First-principles data

Crystal & Space group & Theory & Enthalpy of formation [eV per atom] \\
\hline
Pd5Pb3 & Pbam, #55 & PET-OMat-S (machine-learned potential) & -0.21 \\